At the HSE06 ΔSCF on r2SCAN+rVV10 geometries level, a surface Hf atom (bonded to 4 O and 2 H, and to Si of the adsorbate; 0.8 Å below the adsorbate-free surface's top heavy atom) beside intact adsorbed Si2H6 on clean (001) face of HfO2 in the monoclinic phase (coverage 0.95 per nm²) (remark: its lab check passed, but had no case like this; the surface is metastable, as it has a lower form; at best metastable, as a reacted form is lower; a bond of the surface opens; less sure for a transition metal in a compound) shows a core-level Hf 4f7/2 binding-energy shift (relative to the substrate's own line) of -0.19 eV.